Relaxed structures from a DFT study of S on Zn's site at the S core of the 30° Shockley partial in ZnS (F-43m)

They can include metastable forms and reference structures, such as a clean host or a free molecule. Learned potentials proposed many of the starting structures, and made any amorphous part.

The defect in the dipole's cell (S289Zn287, charge -1, net moment 1 μB), relaxed in r2SCAN:
576
Lattice="20.4859 -18.6917 0.9476 19.2474 18.6917 -1.1336 0 0 15.2456" pbc="T T T"
Zn 12.666 9.676 -0.467
Zn 25.907 9.79 -0.538
S 12.691 12.042 -0.467
S 25.901 12.095 -0.499
S 21.561 5.845 -0.369
Zn 17.102 6.582 -0.37
Zn 23.737 6.655 -0.431
S 17.102 8.926 -0.405
S 23.72 8.971 -0.449
Zn 19.301 9.718 -0.401
S 19.317 12.052 -0.382
Zn 14.91 12.799 -0.396
Zn 21.523 12.861 -0.412
Zn 21.619 3.52 -0.284
S 21.552 15.186 -0.343
Zn 17.179 15.94 -0.309
S 24.032 -0.396 -0.082
Zn 19.627 0.399 -0.099
Zn 26.157 0.448 -0.111
S 15.395 -3.512 0.127
Zn 24.201 -2.736 0.106
S 28.749 -3.439 0.213
Zn 11.076 -2.912 0.239
S 13.261 -6.63 0.332
Zn 28.737 -5.831 0.303
Zn 8.852 -5.797 0.531
Zn 30.989 -2.778 0.532
S 8.853 -3.497 0.603
S 35.438 -3.543 0.62
Zn 4.524 -2.677 0.726
S 31.175 -0.397 0.8
S 37.758 -0.409 0.753
Zn 35.598 0.387 0.797
S 4.559 -0.351 0.87
Zn 2.406 0.418 0.92
Zn 8.609 0.463 0.973
S 35.739 2.716 0.977
Zn 4.824 3.525 1.099
Zn 31.469 3.609 1.104
S 9.164 2.806 1.225
S 31.448 5.901 1.17
Zn 29.254 0.634 1.309
S 29.254 2.877 1.339
Zn 7.108 6.618 1.27
Zn 27.023 6.703 1.345
Zn 11.482 3.238 1.427
S 11.542 5.706 1.4
S 13.768 8.89 1.445
S 27.015 9.001 1.356
Zn 24.807 12.883 1.419
Zn 24.889 3.554 1.549
S 18.241 5.826 1.543
S 24.857 5.866 1.471
Zn 13.727 6.517 1.482
Zn 20.428 6.615 1.533
S 20.412 8.943 1.504
Zn 15.972 9.673 1.496
Zn 22.605 9.748 1.462
S 16.002 12.024 1.51
S 22.606 12.067 1.488
Zn 18.213 12.817 1.526
S 10.808 0.006 1.561
S 16.119 2.712 1.601
S 22.742 2.725 1.63
Zn 18.298 3.492 1.626
S 18.252 15.156 1.592
Zn 20.471 15.968 1.57
S 14.183 -0.406 1.833
S 20.745 -0.394 1.82
S 27.327 -0.381 1.823
Zn 16.334 0.385 1.807
Zn 22.903 0.403 1.806
S 23.062 -15.934 2.033
S 18.69 -3.5 1.981
S 25.358 -3.484 2.031
Zn 14.278 -2.721 2.031
Zn 20.872 -2.726 1.97
Zn 18.707 -15.17 2.055
S 18.763 -12.838 2.122
S 25.364 -12.813 2.13
Zn 20.977 -12.052 2.1
S 20.988 -9.712 2.113
Zn 23.198 -8.946 2.126
S 16.557 -6.612 2.123
S 23.187 -6.597 2.082
Zn 18.745 -5.828 2.072
Zn 25.392 -5.843 2.127
Zn 27.566 -2.752 2.082
Zn 14.412 -12.029 2.201
S 14.392 -9.722 2.233
S 27.613 -9.705 2.201
Zn 16.588 -8.931 2.151
S 29.848 -6.605 2.226
S 12.121 -3.549 2.218
Zn 29.837 -8.987 2.278
Zn 12.156 -5.851 2.254
Zn 9.972 -8.919 2.373
S 9.956 -6.621 2.414
Zn 32.073 -5.888 2.381
S 32.108 -3.52 2.441
Zn 34.35 -2.774 2.528
Zn 7.782 -2.681 2.546
S 5.567 -3.501 2.625
S 34.474 -0.423 2.69
Zn 32.349 0.43 2.728
Zn 38.86 0.396 2.671
S 1.288 -0.387 2.817
Zn 5.56 0.421 2.846
S 7.674 -0.392 2.886
Zn 34.694 3.53 2.891
S 32.477 2.74 2.994
S 5.871 2.759 3.034
Zn 30.351 6.686 3.09
Zn 8.132 3.492 3.167
S 8.193 5.853 3.196
S 28.144 5.93 3.239
S 10.451 8.907 3.247
Zn 28.119 3.647 3.256
Zn 10.442 6.517 3.283
Zn 12.659 9.664 3.342
Zn 25.898 9.768 3.274
S 12.686 12.031 3.343
S 25.886 12.069 3.313
S 12.742 2.671 3.403
S 14.897 5.8 3.403
S 21.554 5.837 3.44
Zn 17.093 6.576 3.44
Zn 23.731 6.643 3.38
S 17.092 8.918 3.406
S 23.71 8.957 3.361
Zn 19.292 9.709 3.41
S 19.305 12.042 3.429
Zn 14.904 12.792 3.415
Zn 21.511 12.846 3.403
S 19.444 2.719 3.544
S 26.011 2.75 3.459
Zn 14.935 3.452 3.482
Zn 21.612 3.513 3.526
S 21.53 15.17 3.468
Zn 17.173 15.935 3.504
S 17.455 -0.397 3.725
S 24.032 -0.398 3.727
Zn 13.014 0.366 3.732
Zn 19.615 0.393 3.709
Zn 26.157 0.446 3.7
Zn 21.992 -15.164 3.945
S 15.392 -3.514 3.944
S 22.01 -3.498 3.887
Zn 17.561 -2.723 3.88
Zn 24.2 -2.737 3.916
S 19.766 -15.959 3.958
S 22.058 -12.823 4.007
Zn 24.284 -12.061 4.041
Zn 17.684 -12.049 4.032
S 24.301 -9.706 4.04
Zn 19.884 -8.939 4.017
S 19.863 -6.606 3.98
S 26.523 -6.588 4.046
Zn 15.441 -5.829 4.032
Zn 22.06 -5.838 3.979
S 28.749 -3.443 4.024
S 15.476 -12.842 4.097
S 17.682 -9.722 4.052
Zn 26.519 -8.957 4.106
Zn 13.287 -8.942 4.148
S 13.264 -6.64 4.149
Zn 28.736 -5.836 4.115
Zn 11.007 -2.824 4.181
S 10.973 -0.559 4.213
S 11.082 -9.708 4.264
Zn 8.846 -5.854 4.344
Zn 30.989 -2.781 4.344
S 8.821 -3.568 4.413
S 35.433 -3.549 4.431
Zn 4.501 -2.707 4.554
S 31.176 -0.4 4.611
S 37.752 -0.413 4.569
Zn 35.593 0.384 4.609
S 4.489 -0.387 4.728
Zn 8.917 0.332 4.797
Zn 2.357 0.417 4.755
S 35.735 2.713 4.787
Zn 31.468 3.609 4.916
S 9.291 2.676 5.048
Zn 4.825 3.507 4.963
S 31.445 5.902 4.983
Zn 29.255 0.633 5.119
Zn 7.124 6.57 5.126
S 29.253 2.877 5.15
S 11.548 5.751 5.221
Zn 27.021 6.692 5.157
S 27.012 8.989 5.167
Zn 24.802 12.866 5.237
Zn 11.547 3.355 5.284
S 24.855 5.859 5.282
Zn 13.748 6.532 5.302
Zn 20.425 6.61 5.344
S 13.768 8.898 5.258
S 20.407 8.937 5.314
Zn 15.973 9.675 5.31
Zn 22.6 9.739 5.274
S 15.999 12.024 5.322
S 22.599 12.056 5.3
Zn 18.21 12.815 5.34
S 16.118 2.709 5.407
S 22.741 2.722 5.439
Zn 18.296 3.488 5.436
Zn 24.887 3.549 5.359
S 18.238 5.823 5.351
S 18.246 15.152 5.404
Zn 20.465 15.961 5.388
S 20.745 -0.396 5.624
S 27.328 -0.381 5.633
Zn 16.321 0.379 5.62
Zn 22.902 0.401 5.614
S 14.181 -0.414 5.657
S 18.693 -3.504 5.79
S 25.359 -3.483 5.841
Zn 20.872 -2.727 5.78
S 23.058 -15.939 5.855
Zn 18.702 -15.171 5.869
S 18.758 -12.84 5.932
Zn 20.971 -12.052 5.914
S 20.984 -9.713 5.923
Zn 23.193 -8.944 5.938
S 16.558 -6.616 5.934
S 23.186 -6.596 5.892
Zn 18.745 -5.831 5.883
Zn 25.389 -5.841 5.936
Zn 27.566 -2.753 5.892
Zn 14.261 -2.727 5.851
S 25.367 -12.83 5.953
Zn 14.41 -12.031 6.012
S 14.389 -9.724 6.046
S 27.617 -9.742 6.02
Zn 16.585 -8.934 5.962
S 29.846 -6.617 6.036
Zn 29.834 -9.001 6.09
Zn 12.155 -5.876 6.078
S 12.132 -3.593 6.058
Zn 9.971 -8.939 6.188
S 9.956 -6.647 6.228
Zn 32.07 -5.894 6.192
S 32.107 -3.525 6.252
Zn 34.349 -2.776 6.34
Zn 7.762 -2.674 6.345
S 5.555 -3.525 6.439
S 34.473 -0.425 6.505
Zn 32.349 0.428 6.54
Zn 38.848 0.396 6.492
S 1.269 -0.394 6.649
S 7.814 -0.434 6.606
Zn 5.72 0.352 6.613
Zn 34.692 3.525 6.702
S 5.935 2.715 6.845
S 32.475 2.738 6.805
Zn 30.35 6.686 6.906
Zn 8.24 3.294 7.043
S 8.226 5.739 7.015
Zn 28.119 3.647 7.069
S 28.143 5.93 7.053
Zn 10.43 6.523 7.118
S 10.448 8.909 7.061
Zn 25.901 9.764 7.086
S 25.893 12.062 7.125
S 12.761 2.667 7.216
S 14.909 5.804 7.216
Zn 23.733 6.642 7.191
S 17.098 8.923 7.217
S 23.712 8.955 7.172
Zn 12.659 9.666 7.157
Zn 19.297 9.712 7.222
S 12.686 12.033 7.155
S 19.308 12.045 7.241
Zn 14.905 12.794 7.228
Zn 21.515 12.85 7.214
S 26.011 2.751 7.271
Zn 14.94 3.45 7.293
Zn 21.616 3.513 7.336
S 21.556 5.837 7.25
Zn 17.102 6.58 7.252
S 21.538 15.173 7.279
Zn 17.176 15.936 7.32
S 19.448 2.72 7.352
S 17.47 -0.398 7.524
S 24.035 -0.396 7.535
Zn 12.963 0.306 7.542
Zn 19.624 0.394 7.515
Zn 26.16 0.447 7.509
S 22.013 -3.498 7.696
Zn 17.564 -2.724 7.689
Zn 24.202 -2.735 7.726
S 10.873 -0.477 7.694
S 19.762 -15.959 7.771
Zn 21.988 -15.165 7.765
S 22.052 -12.822 7.819
Zn 17.682 -12.052 7.844
S 24.297 -9.704 7.848
Zn 19.883 -8.941 7.828
S 19.866 -6.608 7.789
Zn 15.441 -5.832 7.843
Zn 22.06 -5.837 7.789
S 15.4 -3.52 7.752
S 28.748 -3.445 7.834
S 15.476 -12.848 7.906
Zn 24.277 -12.059 7.853
S 17.683 -9.727 7.861
Zn 26.516 -8.955 7.908
S 26.521 -6.588 7.852
Zn 28.736 -5.838 7.924
Zn 13.286 -8.947 7.965
S 13.267 -6.648 7.972
Zn 11.003 -2.705 7.965
S 11.08 -9.708 8.085
Zn 8.856 -5.848 8.153
S 8.837 -3.576 8.205
S 35.434 -3.547 8.244
Zn 30.988 -2.782 8.155
Zn 4.513 -2.696 8.365
S 31.174 -0.4 8.423
S 37.752 -0.413 8.391
Zn 35.593 0.384 8.426
S 4.548 -0.379 8.503
Zn 2.412 0.412 8.548
S 35.733 2.714 8.601
Zn 4.858 3.499 8.748
Zn 31.467 3.607 8.728
S 31.446 5.898 8.796
Zn 29.254 0.632 8.932
Zn 7.132 6.573 8.889
S 9.403 2.629 8.981
S 29.253 2.876 8.963
S 11.575 5.792 9.038
Zn 27.023 6.701 8.97
S 27.015 8.997 8.983
Zn 24.805 12.861 9.044
Zn 11.592 3.407 9.105
S 24.857 5.865 9.095
Zn 13.772 6.555 9.115
S 13.781 8.917 9.07
S 20.412 8.942 9.126
Zn 15.986 9.688 9.121
Zn 22.605 9.741 9.085
S 16.009 12.036 9.134
S 22.601 12.056 9.111
S 16.134 2.718 9.218
Zn 18.309 3.495 9.246
Zn 24.89 3.554 9.172
S 18.249 5.83 9.163
Zn 20.434 6.615 9.155
Zn 18.221 12.823 9.152
S 18.261 15.16 9.217
Zn 20.484 15.97 9.2
S 22.744 2.727 9.251
S 14.211 -0.416 9.426
S 20.76 -0.394 9.428
S 27.326 -0.381 9.445
Zn 16.34 0.39 9.412
Zn 22.914 0.406 9.424
S 18.704 -3.507 9.596
Zn 14.258 -2.723 9.649
Zn 20.88 -2.725 9.589
Zn 9.778 0.249 9.586
S 23.08 -15.939 9.656
Zn 18.7 -15.17 9.683
S 18.756 -12.838 9.746
S 25.373 -12.83 9.748
Zn 20.969 -12.049 9.727
S 20.982 -9.71 9.736
Zn 23.191 -8.941 9.748
S 16.568 -6.625 9.738
S 23.184 -6.593 9.704
Zn 18.751 -5.833 9.692
Zn 25.388 -5.838 9.744
S 25.357 -3.48 9.652
Zn 27.566 -2.752 9.703
Zn 14.412 -12.042 9.823
S 27.619 -9.737 9.813
Zn 16.59 -8.941 9.772
S 29.846 -6.61 9.847
S 12.117 -3.549 9.838
S 14.397 -9.738 9.853
Zn 29.834 -8.992 9.902
Zn 12.143 -5.835 9.877
Zn 9.972 -8.918 10.006
Zn 32.071 -5.89 10.004
S 9.954 -6.625 10.055
S 32.107 -3.521 10.063
Zn 7.759 -2.71 10.115
S 5.55 -3.536 10.249
Zn 34.35 -2.774 10.152
S 34.471 -0.424 10.319
Zn 38.879 0.396 10.3
S 7.786 -0.5 10.391
Zn 5.769 0.417 10.382
Zn 32.347 0.429 10.352
S 1.308 -0.386 10.453
Zn 34.693 3.528 10.517
S 32.476 2.738 10.618
S 5.965 2.759 10.641
Zn 30.35 6.687 10.717
S 8.221 5.832 10.803
Zn 8.281 3.42 10.855
Zn 28.119 3.648 10.881
S 28.144 5.932 10.865
Zn 10.443 6.544 10.936
S 10.457 8.933 10.874
Zn 25.908 9.788 10.899
S 25.907 12.088 10.94
S 12.8 2.697 11.03
S 14.929 5.822 11.029
Zn 23.739 6.654 11.004
S 17.11 8.936 11.029
S 23.72 8.968 10.986
Zn 12.667 9.679 10.969
Zn 19.308 9.723 11.034
S 12.692 12.044 10.967
Zn 14.911 12.801 11.039
Zn 21.529 12.864 11.025
S 26.011 2.752 11.083
Zn 14.967 3.47 11.108
Zn 21.622 3.523 11.149
S 21.563 5.846 11.064
Zn 17.118 6.594 11.064
S 19.321 12.056 11.053
S 21.563 15.188 11.094
Zn 17.181 15.94 11.128
S 19.456 2.728 11.167
S 17.507 -0.399 11.309
Zn 13.008 0.325 11.275
Zn 19.652 0.402 11.319
Zn 26.158 0.448 11.323
S 24.032 -0.394 11.351
S 15.419 -3.535 11.538
S 22.011 -3.494 11.512
Zn 17.576 -2.724 11.491
Zn 24.201 -2.734 11.539
S 19.771 -15.959 11.578
Zn 21.999 -15.167 11.56
S 22.058 -12.823 11.625
Zn 24.285 -12.059 11.649
Zn 19.883 -8.937 11.643
S 19.865 -6.604 11.605
Zn 15.452 -5.844 11.643
Zn 22.06 -5.834 11.603
S 28.748 -3.44 11.646
S 10.919 -0.354 11.587
S 15.476 -12.845 11.723
Zn 17.682 -12.049 11.659
S 17.683 -9.723 11.678
S 24.3 -9.702 11.654
Zn 26.517 -8.949 11.703
S 13.279 -6.663 11.747
S 26.522 -6.582 11.659
Zn 28.737 -5.833 11.735
Zn 10.977 -2.604 11.701
Zn 13.291 -8.96 11.764
S 11.081 -9.707 11.896
Zn 8.863 -5.784 11.977
S 8.838 -3.508 12.046
Zn 30.988 -2.779 11.967
S 35.439 -3.541 12.055
Zn 4.543 -2.671 12.171
S 31.174 -0.398 12.235
S 37.759 -0.409 12.193
Zn 35.599 0.386 12.233
S 4.605 -0.351 12.307
Zn 2.452 0.412 12.36
S 35.739 2.715 12.411
Zn 4.846 3.507 12.526
Zn 31.468 3.61 12.54
S 31.448 5.902 12.607
Zn 29.253 0.635 12.745
S 9.338 2.692 12.736
Zn 7.118 6.624 12.676
S 29.254 2.878 12.775
S 11.582 5.789 12.847
Zn 27.024 6.704 12.782
S 27.015 9.001 12.794
Zn 24.826 12.918 12.848
Zn 11.503 3.371 12.864
S 24.858 5.868 12.907
Zn 13.768 6.557 12.919
S 13.785 8.922 12.881
S 20.423 8.954 12.939
Zn 15.988 9.691 12.931
Zn 22.616 9.763 12.896
S 16.012 12.039 12.945
S 22.624 12.083 12.923
S 16.142 2.721 13.038
Zn 24.89 3.556 12.984
S 18.253 5.838 12.978
Zn 20.439 6.626 12.968
Zn 18.223 12.826 12.961
S 18.262 15.163 13.027
Zn 20.483 15.972 13.004
S 14.309 -0.445 13.147
S 22.744 2.728 13.065
Zn 18.315 3.505 13.062
Zn 16.415 0.398 13.198
Zn 22.907 0.405 13.241
S 20.749 -0.39 13.253
S 27.326 -0.379 13.258
S 18.695 -3.499 13.415
Zn 14.293 -2.749 13.434
Zn 20.875 -2.722 13.405
S 23.077 -15.936 13.46
Zn 18.707 -15.17 13.49
Zn 20.976 -12.051 13.533
S 20.987 -9.711 13.547
S 23.187 -6.594 13.515
Zn 18.747 -5.827 13.507
S 12.151 -3.606 13.539
S 25.358 -3.481 13.464
Zn 27.566 -2.751 13.515
S 18.761 -12.838 13.556
S 25.372 -12.818 13.553
Zn 14.412 -12.031 13.638
S 27.615 -9.699 13.621
Zn 16.588 -8.933 13.587
Zn 23.197 -8.943 13.557
S 16.56 -6.614 13.559
Zn 12.163 -5.889 13.648
Zn 25.391 -5.84 13.555
S 14.392 -9.724 13.671
Zn 29.839 -8.982 13.714
S 29.849 -6.601 13.66
Zn 9.97 -8.916 13.813
Zn 32.075 -5.885 13.816
S 9.957 -6.621 13.861
S 32.109 -3.517 13.875
Zn 34.352 -2.772 13.962
Zn 7.821 -2.536 13.968
S 5.611 -3.468 14.065
S 34.474 -0.422 14.126
Zn 38.876 0.398 14.103
S 1.306 -0.383 14.247
S 7.916 -0.277 14.187
Zn 5.781 0.404 14.225
Zn 32.349 0.431 14.162
Zn 34.696 3.529 14.326
S 32.479 2.74 14.428
S 5.907 2.777 14.449
Zn 8.175 3.538 14.472
Zn 30.352 6.69 14.527
S 8.197 5.904 14.608
Zn 28.119 3.65 14.692
S 28.145 5.934 14.675
Zn 10.446 6.538 14.731
S 10.457 8.929 14.686
S 12.766 2.632 14.82
S 14.909 5.804 14.839
S 11.196 -0.671 14.894
S 26.011 2.753 14.895
Zn 14.935 3.455 14.916
Zn 13.249 0.331 15.022
S 19.452 2.725 14.982
S 17.469 -0.389 15.158
S 22.011 -3.496 15.323
Zn 17.564 -2.716 15.31
S 19.772 -15.958 15.389
Zn 22 -15.165 15.367
S 22.061 -12.822 15.436
S 19.865 -6.604 15.416
Zn 22.062 -5.836 15.415
S 15.479 -12.843 15.533
Zn 24.287 -12.057 15.457
Zn 17.686 -12.048 15.468
S 17.685 -9.722 15.488
S 24.302 -9.701 15.468
Zn 19.886 -8.938 15.453
Zn 26.518 -8.946 15.524
S 26.523 -6.579 15.475
Zn 15.442 -5.827 15.464
Zn 13.288 -8.935 15.584
S 11.084 -9.703 15.702
